Relaxed structures from a DFT study of Sn on Si's site at the C core of the basal 90° Shockley partial in SiC (P63mc)

They can include metastable forms and reference structures, such as a clean host or a free molecule. Learned potentials proposed many of the starting structures, and made any amorphous part.

The defect in the dipole's cell (C448Si447Sn, charge -1, net moment 1 μB), relaxed in r2SCAN:
896
Lattice="19.5304 -20.1947 -1.4829 17.7455 20.1947 1.5496 0 0 12.3107" pbc="T T T"
C 7.009 -2.985 -0.085
Si 5.331 -2.258 -0.103
C 19.1 -17.97 -0.028
Si 20.893 -17.346 -0.033
C 20.982 -15.451 -0.009
C 15.69 -15.424 -0.006
Si 17.461 -14.802 -0.004
Si 22.773 -14.825 -0.004
C 17.5 -12.908 0.016
C 22.814 -12.919 0.022
Si 15.736 -12.278 0.018
Si 21.04 -12.285 0.021
Si 26.384 -12.296 0.042
C 10.429 -10.419 0.026
C 15.736 -10.397 0.035
C 21.051 -10.389 0.039
Si 13.963 -9.782 0.035
Si 19.272 -9.759 0.041
Si 24.617 -9.738 0.048
C 8.648 -7.955 0.006
Si 10.42 -7.361 0.039
C 31.814 -5.313 0.032
Si 6.934 -4.858 -0.033
Si 28.18 -4.561 0.04
C 33.739 -2.81 0.001
C 28.171 -2.592 0.014
Si 31.969 -2.144 -0.008
C 26.396 -10.383 0.05
C 13.941 -7.903 0.052
C 19.25 -7.863 0.059
C 24.614 -7.824 0.061
C 29.973 -7.816 0.052
Si 15.697 -7.261 0.06
Si 21.022 -7.228 0.063
Si 26.399 -7.167 0.062
C 10.412 -5.512 0.062
C 15.645 -5.377 0.083
C 20.967 -5.338 0.081
C 26.384 -5.25 0.074
Si 12.139 -4.824 0.084
Si 17.393 -4.728 0.086
Si 22.738 -4.688 0.086
C 12.083 -2.939 0.131
C 17.278 -2.836 0.108
C 22.618 -2.798 0.108
Si 15.485 -2.221 0.12
Si 20.794 -2.185 0.107
Si 26.217 -2.062 0.112
C 15.261 -0.336 0.146
C 20.568 -0.303 0.121
Si 18.77 0.322 0.118
Si 10.316 -2.421 0.153
C 25.814 -0.22 0.237
Si 13.44 0.277 0.191
Si 24.038 0.365 0.158
C 9.892 -0.596 0.444
C 8.3 -0.566 1.102
C 4.432 -2.883 1.446
Si 7.887 -2.399 1.441
C 2.921 -0.322 1.413
C 29.641 -0.189 1.375
Si 4.742 0.288 1.363
C 4.9 2.182 1.416
Si 6.723 2.766 1.415
Si 18.241 -17.333 1.514
C 23.653 -15.47 1.531
C 18.328 -15.441 1.532
Si 14.832 -14.779 1.536
Si 20.108 -14.812 1.534
Si 7.767 -7.354 1.538
C 7.779 -5.497 1.521
C 31.003 -2.756 1.542
Si 2.709 -2.217 1.452
Si 34.67 -2.184 1.534
Si 29.21 -2.035 1.521
C 34.884 -0.291 1.506
Si 36.681 0.332 1.509
Si 31.415 0.384 1.464
C 10.607 2.022 1.506
C 31.589 2.276 1.515
Si 33.357 2.88 1.524
Si 28.166 3.012 1.536
C 6.817 4.68 1.491
C 28.179 4.867 1.55
Si 8.619 5.334 1.545
Si 29.948 5.446 1.548
C 8.629 7.253 1.542
C 12.209 9.79 1.548
Si 10.43 10.451 1.543
C 15.8 12.311 1.532
C 21.1 12.281 1.534
Si 17.584 12.932 1.528
Si 22.871 12.883 1.534
Si 12.243 12.982 1.53
C 17.644 14.824 1.508
C 22.908 14.759 1.511
Si 14.099 15.489 1.507
Si 19.434 15.45 1.501
C 19.553 17.347 1.47
Si 17.809 17.995 1.474
C 14.858 -12.895 1.554
C 20.151 -12.912 1.556
C 25.489 -12.937 1.576
Si 13.091 -12.276 1.556
Si 18.382 -12.283 1.558
Si 23.711 -12.29 1.567
C 13.088 -10.408 1.57
C 18.388 -10.394 1.576
C 23.724 -10.384 1.582
Si 11.313 -9.811 1.568
Si 16.613 -9.766 1.577
Si 21.941 -9.751 1.582
Si 27.29 -9.734 1.593
C 11.302 -7.948 1.578
C 16.588 -7.876 1.596
C 21.927 -7.849 1.599
C 27.296 -7.81 1.599
Si 13.054 -7.302 1.593
Si 18.352 -7.243 1.601
Si 23.706 -7.202 1.603
Si 29.08 -7.158 1.59
C 13.02 -5.427 1.619
C 18.295 -5.356 1.621
C 23.664 -5.307 1.619
C 29.093 -5.228 1.58
Si 9.542 -4.922 1.604
Si 14.755 -4.757 1.627
Si 20.054 -4.712 1.624
Si 30.925 -4.652 1.568
Si 25.445 -4.637 1.621
C 19.933 -2.821 1.644
C 25.347 -2.743 1.649
Si 18.128 -2.202 1.647
C 15.944 2.201 1.646
C 21.248 2.23 1.634
C 26.43 2.387 1.624
Si 12.337 2.766 1.624
Si 17.707 2.837 1.634
Si 22.99 2.873 1.631
C 12.24 4.676 1.604
C 17.617 4.727 1.606
C 22.922 4.76 1.603
Si 14.026 5.335 1.6
Si 19.383 5.364 1.601
Si 24.667 5.425 1.592
C 13.995 7.244 1.576
C 19.341 7.258 1.58
C 24.644 7.298 1.577
C 29.955 7.318 1.564
Si 12.21 7.881 1.566
Si 17.561 7.88 1.576
Si 22.871 7.89 1.577
Si 28.18 7.916 1.567
C 17.551 9.771 1.556
C 22.857 9.764 1.561
Si 15.777 10.409 1.551
Si 21.09 10.394 1.555
Si 26.398 10.375 1.566
C 9.556 -3.091 1.67
C 14.656 -2.865 1.657
Si 12.875 -2.27 1.678
Si 23.485 -2.151 1.65
C 17.919 -0.317 1.66
C 23.202 -0.278 1.688
Si 16.11 0.307 1.676
Si 21.414 0.337 1.662
C 12.595 -0.392 1.757
Si 26.633 0.53 1.812
Si 10.739 0.16 1.858
Si 7.435 0.172 2.747
C 5.588 -0.383 2.878
Si 28.817 0.541 2.884
Si 20.893 -17.346 3.048
Si 6.934 -4.856 3.045
C 7.006 -2.981 2.994
Si 5.32 -2.268 2.975
C 32.248 -0.261 3.012
Si 2.066 0.319 2.963
Si 34.037 0.348 3.042
C 7.478 2.044 2.956
C 2.229 2.212 2.985
Si 4.037 2.826 2.977
Si 5.927 5.338 3.032
C 14.977 14.842 3.049
C 20.288 14.804 3.045
Si 22.068 15.416 3.04
Si 16.778 15.466 3.043
C 16.897 17.363 3.019
C 19.1 -17.97 3.051
C 20.982 -15.451 3.07
C 15.69 -15.424 3.071
Si 17.461 -14.802 3.074
Si 22.773 -14.825 3.075
C 17.5 -12.908 3.093
C 22.814 -12.919 3.1
Si 15.736 -12.278 3.096
Si 21.04 -12.285 3.099
Si 26.383 -12.296 3.126
C 10.429 -10.418 3.103
C 15.736 -10.397 3.113
C 21.051 -10.389 3.117
C 26.395 -10.383 3.129
Si 13.963 -9.782 3.113
Si 19.272 -9.759 3.119
Si 24.617 -9.738 3.125
C 8.648 -7.954 3.083
C 13.942 -7.903 3.13
C 19.25 -7.863 3.137
C 24.614 -7.824 3.139
C 29.973 -7.816 3.13
Si 10.421 -7.361 3.116
Si 15.697 -7.262 3.138
Si 21.022 -7.228 3.141
Si 26.399 -7.167 3.14
C 10.413 -5.511 3.14
C 31.814 -5.313 3.11
Si 28.18 -4.561 3.118
C 33.739 -2.811 3.079
C 28.171 -2.592 3.092
Si 31.969 -2.144 3.07
C 34.206 2.24 3.06
C 29.009 2.397 3.057
Si 30.764 2.939 3.06
C 14.939 4.711 3.146
C 20.277 4.738 3.144
C 9.527 4.816 3.113
C 25.546 4.828 3.132
C 30.814 4.816 3.083
Si 11.337 5.341 3.13
Si 16.714 5.354 3.141
Si 22.034 5.379 3.139
Si 27.302 5.46 3.097
C 11.325 7.253 3.11
C 16.673 7.253 3.118
C 21.997 7.266 3.119
C 27.295 7.324 3.104
Si 9.53 7.88 3.094
Si 14.887 7.876 3.113
Si 20.222 7.882 3.116
Si 25.521 7.907 3.112
C 9.537 9.801 3.083
C 14.883 9.775 3.093
C 20.208 9.766 3.097
C 25.511 9.77 3.106
Si 13.106 10.425 3.087
Si 18.439 10.403 3.092
Si 23.739 10.382 3.098
C 13.128 12.334 3.072
C 18.457 12.299 3.071
C 23.739 12.256 3.079
Si 14.92 12.948 3.068
Si 20.234 12.916 3.068
C 15.646 -5.378 3.161
C 20.967 -5.338 3.159
C 26.384 -5.25 3.152
Si 12.14 -4.823 3.162
Si 17.394 -4.729 3.164
Si 22.738 -4.688 3.164
C 12.087 -2.937 3.209
C 17.279 -2.837 3.186
C 22.618 -2.798 3.186
Si 10.324 -2.404 3.234
Si 15.485 -2.222 3.198
Si 20.793 -2.185 3.184
Si 26.217 -2.062 3.19
C 15.259 -0.337 3.225
C 20.568 -0.303 3.199
Si 18.77 0.322 3.196
Si 24.038 0.365 3.236
C 13.251 2.166 3.2
C 18.607 2.215 3.176
C 23.864 2.259 3.173
Sn 9.517 2.673 3.18
Si 15.026 2.817 3.18
Si 20.36 2.85 3.169
Si 25.573 2.961 3.161
C 25.814 -0.22 3.314
Si 13.434 0.271 3.274
C 9.909 -0.559 3.535
C 8.31 -0.553 4.171
Si 4.742 0.287 4.449
C 4.432 -2.882 4.529
Si 7.891 -2.391 4.518
Si 2.708 -2.217 4.532
C 2.922 -0.322 4.495
C 29.641 -0.189 4.453
Si 31.415 0.384 4.541
C 4.898 2.182 4.521
Si 6.72 2.762 4.528
C 19.553 17.347 4.549
C 18.005 19.89 4.53
Si 18.24 -17.333 4.592
C 23.652 -15.47 4.611
C 18.328 -15.441 4.61
Si 14.831 -14.779 4.613
Si 20.108 -14.811 4.612
C 14.858 -12.894 4.631
C 20.151 -12.912 4.634
Si 13.091 -12.276 4.633
Si 18.382 -12.283 4.636
Si 23.71 -12.291 4.645
C 13.088 -10.408 4.648
Si 11.313 -9.811 4.645
Si 7.767 -7.354 4.615
C 7.78 -5.497 4.598
Si 30.925 -4.652 4.646
C 31.003 -2.756 4.62
Si 34.67 -2.184 4.612
Si 29.21 -2.035 4.599
C 34.884 -0.291 4.584
Si 36.681 0.332 4.588
C 31.589 2.276 4.593
Si 33.357 2.88 4.601
Si 28.166 3.012 4.613
C 6.817 4.678 4.569
C 28.179 4.867 4.627
Si 8.617 5.335 4.65
Si 29.948 5.446 4.626
C 8.627 7.254 4.645
C 29.955 7.318 4.642
Si 12.21 7.881 4.649
Si 28.18 7.916 4.644
C 12.209 9.79 4.631
C 17.551 9.771 4.634
C 22.857 9.764 4.639
Si 15.777 10.409 4.629
Si 21.09 10.395 4.633
Si 26.398 10.376 4.643
Si 10.43 10.451 4.622
C 15.8 12.311 4.61
C 21.1 12.282 4.612
Si 17.584 12.932 4.606
Si 22.872 12.884 4.612
Si 12.243 12.982 4.609
C 17.644 14.824 4.586
C 22.907 14.761 4.589
Si 19.434 15.45 4.58
Si 14.099 15.489 4.585
Si 17.809 17.995 4.553
C 25.485 -12.941 4.655
C 18.388 -10.394 4.654
C 23.724 -10.385 4.66
Si 16.613 -9.766 4.655
Si 21.941 -9.751 4.66
Si 27.291 -9.736 4.671
C 11.302 -7.948 4.655
C 16.588 -7.876 4.674
C 21.927 -7.849 4.677
C 27.296 -7.811 4.677
Si 13.054 -7.302 4.671
Si 18.352 -7.243 4.679
Si 23.706 -7.203 4.681
Si 29.08 -7.159 4.668
C 13.02 -5.427 4.697
C 18.295 -5.356 4.699
C 23.664 -5.308 4.697
C 29.093 -5.228 4.658
Si 9.543 -4.919 4.679
Si 14.755 -4.757 4.705
Si 20.054 -4.712 4.702
Si 25.445 -4.637 4.699
C 9.559 -3.087 4.743
C 14.657 -2.866 4.736
C 19.933 -2.821 4.722
C 25.347 -2.743 4.727
Si 18.128 -2.202 4.726
Si 23.485 -2.151 4.728
C 17.919 -0.317 4.738
Si 21.414 0.337 4.74
C 15.944 2.201 4.725
C 21.248 2.23 4.712
C 26.43 2.387 4.701
Si 17.707 2.837 4.711
Si 22.99 2.873 4.708
C 12.239 4.674 4.68
C 17.617 4.727 4.684
C 22.922 4.76 4.681
Si 14.026 5.334 4.68
Si 19.383 5.364 4.679
Si 24.667 5.425 4.67
C 13.995 7.243 4.656
C 19.341 7.258 4.658
C 24.644 7.298 4.654
Si 17.561 7.88 4.654
Si 22.871 7.891 4.654
Si 12.877 -2.272 4.759
C 12.597 -0.396 4.845
C 23.202 -0.278 4.765
Si 16.111 0.307 4.755
Si 12.349 2.765 4.755
Si 26.633 0.53 4.89
C 10.623 2.025 4.894
Si 10.738 0.148 5.002
Si 7.493 0.204 5.823
C 5.618 -0.362 5.953
Si 2.066 0.32 6.044
Si 28.817 0.541 5.961
C 7.686 2.105 6.039
C 19.099 -17.969 6.129
Si 20.892 -17.345 6.127
C 15.69 -15.424 6.149
C 20.981 -15.45 6.148
Si 6.934 -4.856 6.122
C 7.011 -2.982 6.07
Si 5.332 -2.257 6.052
Si 31.969 -2.144 6.148
C 32.248 -0.261 6.09
Si 34.037 0.349 6.12
C 2.227 2.213 6.068
C 34.206 2.24 6.138
C 29.009 2.397 6.135
Si 4.034 2.827 6.064
Si 30.764 2.939 6.137
Si 5.926 5.336 6.111
C 18.458 12.299 6.149
Si 14.921 12.948 6.146
Si 20.234 12.916 6.146
C 14.977 14.842 6.127
C 20.288 14.805 6.124
Si 22.068 15.417 6.12
Si 16.778 15.466 6.121
C 16.897 17.363 6.097
Si 17.461 -14.802 6.152
Si 22.773 -14.824 6.153
C 17.499 -12.907 6.171
C 22.813 -12.918 6.178
Si 15.735 -12.278 6.173
Si 21.04 -12.284 6.177
Si 26.388 -12.309 6.2
C 10.429 -10.419 6.181
C 15.736 -10.397 6.19
C 21.051 -10.389 6.195
C 26.399 -10.391 6.206
Si 13.963 -9.782 6.191
Si 19.271 -9.759 6.196
Si 24.619 -9.742 6.203
C 8.648 -7.955 6.161
C 13.941 -7.903 6.208
C 19.25 -7.863 6.215
C 24.616 -7.827 6.216
C 29.974 -7.817 6.209
Si 10.42 -7.361 6.193
Si 15.697 -7.261 6.216
Si 21.022 -7.228 6.219
Si 26.4 -7.168 6.218
C 10.412 -5.511 6.217
C 15.645 -5.378 6.24
C 20.967 -5.338 6.237
C 26.384 -5.25 6.229
C 31.814 -5.313 6.187
Si 12.14 -4.825 6.24
Si 17.394 -4.729 6.242
Si 22.738 -4.688 6.241
Si 28.18 -4.561 6.195
C 33.739 -2.81 6.157
C 28.17 -2.592 6.169
Si 20.361 2.85 6.247
Si 25.573 2.961 6.239
C 9.53 4.628 6.193
C 14.941 4.712 6.225
C 20.277 4.738 6.222
C 25.546 4.828 6.209
C 30.814 4.816 6.16
Si 11.323 5.301 6.209
Si 16.715 5.355 6.219
Si 22.034 5.379 6.216
Si 27.302 5.46 6.174
C 11.31 7.228 6.186
C 16.674 7.254 6.196
C 21.997 7.266 6.196
C 27.295 7.324 6.182
Si 9.531 7.884 6.177
Si 14.888 7.875 6.192
Si 20.222 7.882 6.193
Si 25.521 7.907 6.19
C 9.539 9.802 6.163
C 14.883 9.775 6.171
C 20.208 9.767 6.175
C 25.511 9.77 6.183
Si 13.107 10.425 6.167
Si 18.439 10.403 6.169
Si 23.739 10.382 6.175
C 13.128 12.334 6.15
C 23.74 12.257 6.157
C 12.086 -2.941 6.288
C 17.279 -2.837 6.264
C 22.618 -2.798 6.264
Si 10.321 -2.421 6.319
Si 15.486 -2.222 6.277
Si 20.794 -2.185 6.262
Si 26.217 -2.062 6.267
C 15.263 -0.337 6.305
C 20.569 -0.303 6.277
Si 18.77 0.322 6.274
Si 24.038 0.365 6.313
C 13.281 2.169 6.294
C 18.608 2.215 6.253
C 23.865 2.259 6.251
Si 9.562 2.686 6.265
Si 15.041 2.819 6.267
C 25.814 -0.22 6.392
Si 13.443 0.274 6.356
C 9.901 -0.592 6.62
C 8.311 -0.565 7.254
C 29.64 -0.189 7.53
Si 4.757 0.292 7.522
C 4.437 -2.877 7.604
Si 7.889 -2.397 7.597
Si 2.713 -2.215 7.608
C 2.931 -0.319 7.57
Si 31.415 0.385 7.619
C 4.934 2.184 7.585
Si 6.776 2.769 7.592
C 6.82 4.679 7.648
C 19.553 17.347 7.628
Si 17.809 17.995 7.631
C 18.006 19.891 7.609
Si 18.238 -17.333 7.669
C 23.656 -15.469 7.687
C 18.327 -15.44 7.687
Si 14.831 -14.779 7.691
Si 20.107 -14.81 7.69
C 14.858 -12.894 7.709
C 20.15 -12.911 7.711
C 25.488 -12.942 7.731
Si 13.091 -12.276 7.711
Si 18.381 -12.283 7.713
Si 23.711 -12.291 7.722
C 13.088 -10.408 7.726
C 18.388 -10.394 7.731
C 23.725 -10.386 7.738
Si 11.313 -9.811 7.723
Si 16.613 -9.766 7.733
Si 21.942 -9.752 7.738
Si 27.292 -9.739 7.748
C 11.302 -7.948 7.732
Si 7.766 -7.356 7.693
Si 13.054 -7.302 7.749
Si 29.08 -7.159 7.746
C 7.778 -5.5 7.676
C 29.093 -5.228 7.735
Si 30.925 -4.652 7.724
C 31.003 -2.756 7.697
Si 34.67 -2.183 7.69
Si 29.21 -2.035 7.676
C 34.884 -0.291 7.662
Si 36.681 0.333 7.666
C 31.588 2.276 7.67
Si 33.357 2.881 7.679
Si 28.166 3.012 7.691
C 28.179 4.867 7.705
Si 8.627 5.292 7.716
Si 24.668 5.425 7.747
Si 29.948 5.446 7.703
C 8.636 7.225 7.711
C 13.993 7.241 7.733
C 19.341 7.258 7.735
C 24.644 7.298 7.732
C 29.955 7.318 7.719
Si 12.205 7.869 7.724
Si 17.562 7.88 7.732
Si 22.871 7.891 7.732
Si 28.18 7.916 7.722
C 12.208 9.783 7.707
C 17.552 9.771 7.712
C 22.857 9.764 7.716
Si 10.431 10.449 7.701
Si 15.778 10.409 7.707
Si 21.09 10.395 7.71
Si 26.398 10.376 7.721
C 15.801 12.311 7.687
C 21.1 12.282 7.689
Si 17.585 12.932 7.684
Si 22.872 12.884 7.69
Si 12.243 12.982 7.686
C 17.645 14.824 7.664
C 22.908 14.76 7.667
Si 14.099 15.489 7.663
Si 19.434 15.45 7.658
C 16.588 -7.876 7.752
C 21.928 -7.849 7.754
C 27.297 -7.813 7.754
Si 18.352 -7.243 7.757
Si 23.707 -7.204 7.758
C 13.02 -5.428 7.775
C 18.295 -5.356 7.777
C 23.665 -5.308 7.775
Si 9.541 -4.926 7.758
Si 14.753 -4.755 7.783
Si 20.054 -4.712 7.78
Si 25.445 -4.637 7.777
C 9.554 -3.098 7.825
C 14.653 -2.861 7.814
C 19.933 -2.821 7.8
C 25.347 -2.744 7.804
Si 12.869 -2.264 7.836
Si 18.128 -2.202 7.804
Si 23.486 -2.151 7.806
C 17.921 -0.317 7.817
C 23.203 -0.278 7.843
Si 16.113 0.308 7.834
Si 21.415 0.337 7.817
C 10.515 2.082 7.832
C 15.953 2.202 7.807
C 21.249 2.23 7.789
C 26.43 2.387 7.779
Si 12.314 2.767 7.808
Si 17.712 2.837 7.791
Si 22.991 2.873 7.785
C 12.24 4.672 7.758
C 17.619 4.727 7.762
C 22.922 4.76 7.758
Si 14.025 5.332 7.757
Si 19.384 5.365 7.757
C 12.581 -0.379 7.919
Si 26.633 0.53 7.968
Si 10.707 0.179 8.054
Si 7.492 0.204 8.902
C 5.619 -0.361 9.032
Si 28.817 0.541 9.039
C 7.009 -2.983 9.149
Si 5.332 -2.256 9.13
Si 2.071 0.321 9.118
C 7.684 2.105 9.121
C 2.238 2.214 9.14
Si 4.052 2.827 9.133
C 19.099 -17.969 9.203
Si 20.892 -17.345 9.199
C 15.69 -15.424 9.227
C 20.982 -15.45 9.223
Si 17.46 -14.802 9.229
Si 22.773 -14.824 9.229
C 17.499 -12.908 9.249
C 8.648 -7.955 9.238
Si 6.934 -4.857 9.2
C 33.739 -2.811 9.234
C 28.17 -2.592 9.247
Si 31.969 -2.144 9.225
C 32.248 -0.261 9.168
Si 34.036 0.349 9.197
C 34.204 2.24 9.216
C 29.009 2.397 9.213
Si 30.764 2.939 9.215
C 30.814 4.816 9.238
Si 5.929 5.336 9.189
Si 9.531 7.871 9.25
C 9.538 9.795 9.238
C 14.883 9.774 9.248
Si 13.106 10.421 9.243
Si 18.44 10.404 9.247
C 13.128 12.332 9.227
C 18.458 12.299 9.226
C 23.739 12.256 9.234
Si 14.92 12.947 9.223
Si 20.235 12.917 9.224
C 14.977 14.842 9.205
C 20.289 14.806 9.201
Si 22.07 15.42 9.197
Si 16.778 15.466 9.199
C 16.897 17.363 9.175
C 22.813 -12.918 9.254
Si 15.735 -12.278 9.251
Si 21.04 -12.284 9.254
Si 26.388 -12.308 9.277
C 10.429 -10.419 9.259
C 15.736 -10.398 9.268
C 21.051 -10.389 9.272
C 26.399 -10.391 9.283
Si 13.963 -9.782 9.268
Si 19.272 -9.759 9.274
Si 24.619 -9.742 9.281
C 13.941 -7.903 9.285
C 19.25 -7.863 9.292
C 24.616 -7.826 9.294
C 29.974 -7.817 9.285
Si 10.421 -7.363 9.271
Si 15.696 -7.261 9.293
Si 21.022 -7.228 9.296
Si 26.4 -7.168 9.295
C 10.413 -5.514 9.295
C 15.645 -5.377 9.317
C 20.968 -5.338 9.315
C 26.384 -5.25 9.307
C 31.814 -5.313 9.265
Si 12.139 -4.823 9.317
Si 17.393 -4.728 9.32
Si 22.738 -4.688 9.319
Si 28.18 -4.561 9.273
C 17.277 -2.836 9.341
C 22.618 -2.798 9.341
Si 20.794 -2.185 9.34
Si 26.217 -2.062 9.345
C 18.613 2.215 9.331
C 23.864 2.259 9.329
Si 9.547 2.693 9.301
Si 15.029 2.818 9.336
Si 20.364 2.85 9.325
Si 25.573 2.961 9.317
C 9.528 4.629 9.273
C 14.939 4.71 9.301
C 20.278 4.738 9.3
C 25.546 4.828 9.287
Si 11.323 5.299 9.287
Si 16.714 5.354 9.296
Si 22.035 5.379 9.294
Si 27.302 5.46 9.252
C 11.312 7.223 9.265
C 16.673 7.253 9.273
C 21.997 7.267 9.274
C 27.295 7.324 9.259
Si 14.887 7.875 9.268
Si 20.223 7.882 9.271
Si 25.521 7.907 9.268
C 20.208 9.767 9.252
C 25.511 9.77 9.261
Si 23.739 10.382 9.253
C 12.083 -2.937 9.364
Si 10.319 -2.415 9.39
Si 15.483 -2.22 9.354
C 15.257 -0.335 9.381
C 20.57 -0.303 9.354
Si 13.432 0.277 9.429
Si 18.772 0.322 9.352
Si 24.038 0.365 9.391
C 13.255 2.17 9.354
C 25.814 -0.221 9.47
C 9.897 -0.582 9.686
C 8.308 -0.563 10.333
C 2.93 -0.319 10.648
C 29.64 -0.189 10.608
Si 4.756 0.292 10.599
Si 18.24 -17.333 10.746
C 4.436 -2.878 10.681
Si 7.889 -2.397 10.674
Si 2.712 -2.215 10.686
C 34.884 -0.291 10.738
Si 36.681 0.333 10.742
Si 31.415 0.385 10.697
C 4.933 2.184 10.663
C 31.588 2.276 10.748
Si 6.775 2.769 10.669
C 6.819 4.679 10.726
C 17.645 14.824 10.741
C 22.908 14.761 10.744
Si 14.099 15.489 10.74
Si 19.435 15.451 10.735
C 19.555 17.348 10.704
Si 17.811 17.996 10.708
C 18.008 19.892 10.685
C 23.653 -15.469 10.762
C 18.328 -15.441 10.765
Si 14.831 -14.779 10.769
Si 20.108 -14.811 10.767
C 14.858 -12.895 10.787
C 20.151 -12.912 10.789
C 25.486 -12.94 10.808
Si 13.091 -12.276 10.789
Si 18.382 -12.283 10.791
Si 23.71 -12.29 10.799
C 13.088 -10.408 10.803
C 18.388 -10.394 10.809
C 23.724 -10.385 10.815
Si 11.313 -9.811 10.801
Si 16.613 -9.766 10.81
Si 21.941 -9.751 10.815
Si 27.291 -9.736 10.825
C 11.302 -7.949 10.811
C 16.588 -7.876 10.829
C 21.927 -7.849 10.832
C 27.296 -7.811 10.831
Si 7.767 -7.356 10.771
Si 13.054 -7.302 10.826
Si 18.352 -7.243 10.834
Si 23.706 -7.203 10.835
Si 29.08 -7.159 10.823
C 7.778 -5.5 10.754
C 29.093 -5.228 10.813
Si 9.541 -4.926 10.834
Si 30.925 -4.652 10.801
C 31.003 -2.756 10.775
Si 34.67 -2.183 10.767
Si 29.21 -2.035 10.754
Si 33.357 2.881 10.757
Si 28.166 3.012 10.769
C 12.24 4.673 10.836
C 17.619 4.727 10.839
C 22.922 4.76 10.836
C 28.179 4.867 10.783
Si 8.627 5.291 10.793
Si 14.025 5.333 10.834
Si 19.384 5.365 10.834
Si 24.668 5.425 10.825
Si 29.948 5.446 10.781
C 8.636 7.225 10.787
C 13.993 7.241 10.81
C 19.341 7.258 10.813
C 24.644 7.298 10.81
C 29.955 7.318 10.797
Si 12.205 7.869 10.802
Si 17.562 7.88 10.809
Si 22.871 7.89 10.81
Si 28.18 7.916 10.8
C 12.208 9.783 10.783
C 17.552 9.772 10.789
C 22.857 9.764 10.794
Si 10.431 10.449 10.775
Si 15.778 10.409 10.784
Si 21.09 10.395 10.788
Si 26.398 10.375 10.799
C 15.801 12.311 10.765
C 21.1 12.282 10.767
Si 17.585 12.932 10.761
Si 22.871 12.883 10.768
Si 12.243 12.982 10.763
C 13.019 -5.428 10.852
C 18.295 -5.356 10.854
C 23.664 -5.308 10.852
Si 14.753 -4.754 10.86
Si 20.054 -4.712 10.857
Si 25.445 -4.637 10.854
C 9.555 -3.097 10.897
C 14.651 -2.861 10.891
C 19.933 -2.821 10.877
C 25.347 -2.743 10.882
Si 12.868 -2.263 10.913
Si 18.128 -2.202 10.88
Si 23.486 -2.151 10.883
C 17.92 -0.317 10.893
C 23.203 -0.278 10.921
Si 16.113 0.308 10.909
Si 21.415 0.337 10.895
C 10.512 2.083 10.861
C 15.951 2.202 10.875
C 21.249 2.23 10.868
C 26.43 2.387 10.857
Si 12.312 2.768 10.876
Si 17.711 2.837 10.865
Si 22.991 2.873 10.864
C 12.579 -0.379 10.995
Si 26.633 0.53 11.045
Si 10.705 0.181 11.123
Si 7.489 0.203 11.981
C 5.615 -0.362 12.111
Si 28.817 0.541 12.117
C 32.248 -0.261 12.245
Si 2.066 0.32 12.194
C 7.682 2.104 12.201
C 2.227 2.213 12.213
Si 4.034 2.827 12.202
Si 34.037 0.349 12.274
C 34.206 2.24 12.293
C 29.009 2.397 12.29
Si 9.558 2.687 12.344
Si 30.764 2.939 12.293
C 30.814 4.816 12.316
Si 5.926 5.338 12.265
Si 27.302 5.46 12.33
C 11.311 7.228 12.344
C 27.295 7.324 12.337
Si 9.531 7.883 12.322
Si 14.888 7.875 12.345
Si 20.222 7.882 12.349
Si 25.521 7.907 12.345
C 9.539 9.802 12.313
C 14.883 9.775 12.326
C 20.208 9.766 12.33
C 25.511 9.77 12.339
Si 13.107 10.424 12.319
Si 18.439 10.403 12.325
Si 23.739 10.382 12.331
C 13.128 12.334 12.304
C 18.458 12.299 12.304
C 23.739 12.255 12.312
Si 14.921 12.948 12.3
Si 20.234 12.917 12.302
C 14.977 14.842 12.282
C 20.289 14.806 12.279
Si 22.069 15.419 12.274
Si 16.778 15.466 12.276
C 16.897 17.363 12.252
C 13.276 2.171 12.417
C 18.608 2.215 12.409
C 23.865 2.259 12.407
Si 15.038 2.819 12.406
Si 20.361 2.85 12.402
Si 25.573 2.961 12.394
C 9.53 4.63 12.353
C 14.942 4.712 12.378
C 20.277 4.738 12.377
C 25.546 4.828 12.365
Si 11.323 5.302 12.365
Si 16.715 5.355 12.373
Si 22.034 5.379 12.372
C 16.674 7.254 12.351
C 21.997 7.266 12.352
C 18.005 19.891 13.761
